Computed values

- disordered RuO$_{2}$ layer on Ru(0001), with 3.8 OH per nm² (a model of ruthenium's native oxide), reaction C4H9S* + H2O → BuSH + OH* at a full inhibitor layer of butanethiol (bound by BuSH + OH* → C4H9S* + H2O; 3.8 per nm²), 1.57 nm² cell: optB88-vdW//r²SCAN+rVV10 (remark: r2SCAN+rVV10 missed its lab check on layers' densities and losses; its electronic state is in doubt; one patch of a glass that a learned potential made) reaction energy (from the separated reactants to the adsorbed products) 0.92 eV, reaction energy (from the separated reactants to the separated products) 1.68 eV, desorption energy of the gaseous product 0.77 eV
- O-covered TiN(111) (1 ML O in the sites the next N layer would occupy), 1/3 of the O carrying H, reaction O-H* + Mo(NtBu)2(NMe2)2 → O-Mo(NtBu)2(NMe2)* + HNMe2 (with further changes of bonds; Mo(NtBu)2(NMe2)2 = bis(tert-butylimido)bis(dimethylamido)molybdenum), 1.62 nm² cell: optB88-vdW//r²SCAN+rVV10 (remark: not checked against measurements; other bonds change too) reaction energy (from the separated reactants to the separated products) -1.99 eV
- Ru(0001) (clean surface), reaction Ru(EtCp)2 → C14H17Ru* + H* (by C-H scission; Ru(EtCp)2 = bis(ethylcyclopentadienyl)ruthenium) at a full inhibitor layer of (tert-butyl)(dimethylamino)dimethylsilane (bound by SiMe2(tBu)(NMe2) → SiC8H20N* + ½ H2; 1.9 per nm²), 1.57 nm² cell: optB88-vdW//r²SCAN+rVV10 (remark: not checked against measurements; the inhibitors move aside, over an unknown barrier) reaction energy (from the separated reactants to the adsorbed products) 0.48 eV
- Cu(100) (clean surface), reaction Ru(EtCp)2 → Ru(EtCp)* + EtCp* (Ru(EtCp)2 = bis(ethylcyclopentadienyl)ruthenium), 1.01 nm² cell: rev-vdW-DF2//r²SCAN+rVV10 (remark: r2SCAN+rVV10 missed its lab check on barriers) transition-state energy (relative to the separated reactants) 1.04 eV
- a-SiO$_{2}$ with a surface OH coverage of 4.1 per nm², reaction O-H* + Hf(OtBu)4 → O-Hf(OtBu)3* + tBuOH (Hf(OtBu)4 = tetrakis(tert-butoxo)hafnium) at a full inhibitor layer of (dimethylamino)trimethylsilane (bound by SiMe3(NMe2) + H* → SiC3H9* + C2H7N; 2.8 per nm²), less one molecule per cell,, 1.45 nm² cell, gas at 10 Pa: transition-state theory on ωB97M-V//r²SCAN+rVV10 (remark: not checked against measurements; one patch of a glass that a learned potential made; the slab has a lower form; with estimated vibrations) log10 of the rate constant of desorption of the gaseous product in s⁻¹ (250 °C) 12.2
- Mo(110) (clean surface), reaction Mo(CO)6 → Mo(CO)5* + CO* at a full inhibitor layer of N,N-dimethylaniline (bound by PhNMe2 → C8H10N* + ½ H2; 2.0 per nm²), 1.54 nm² cell, gas at 10 Pa: transition-state theory on rev-vdW-DF2//r²SCAN+rVV10 (remark: not checked against measurements; from a constrained structure, not a true saddle; other bonds change too; with estimated vibrations) log10 of the reverse rate constant in s⁻¹ (250 °C) -6.3
- amorphous Ta$_{2}$O$_{5}$ (4.7 OH per nm²) that has undergone O-H* + MoOF$_{4}$ → O-MoOF$_{3}$* + HF, reaction MoOF3* + H2 → MoHOF2* + HF, 1.27 nm² cell: r²SCAN+rVV10 (remark: not checked against measurements; an unconfirmed saddle; one patch of a glass that a learned potential made; the precursor's own reaction is doubtful; the slab has a lower form) activation barrier (from the adsorbed state) 1.27 eV, transition-state energy (relative to the separated reactants) 1.20 eV
- W(110) (clean surface), MoCl5 adsorbed on a full inhibitor layer of imidazole (bound by imidazole → C3H3N2* + ½ H2; 6.1 per nm²), less one molecule per cell,, 1.48 nm² cell: transition-state theory on rev-vdW-DF2//r²SCAN+rVV10 (remark: not checked against measurements; each molecule is taken to wait as the bound ion; the adsorbed precursor is ionized, so this holds only at about one per cell; the inhibitors move aside, over an unknown barrier; with estimated vibrations) Arrhenius activation energy of molecular desorption (400 °C) 3.19 eV, log10 of the rate constant of molecular desorption in s⁻¹ (250 °C) -13.9, log10 of the rate constant of molecular desorption in s⁻¹ (400 °C) -7.1, log10 of the rate constant of molecular desorption in s⁻¹ (550 °C) -2.7